DFT results

With r²SCAN+rVV10, we obtain for (cyclopentadienyl)tris(dimethylamido)hafnium adsorbed on a full inhibitor layer of butanoic acid (bound by nPrCOOH → C4H7O* + O* + ½ H2; 4.0 per nm²), less one molecule per cell, on bare W(110) (1.48 nm² cell) a shortest adsorbate–surface C–W distance (C of the adsorbate, W of the surface) of 2.25 Å, a precursor Hf height above the top non-hydrogen atom of the undisturbed layer of -1.0 Å and an adsorbate net charge from Bader analysis of -0.65 e.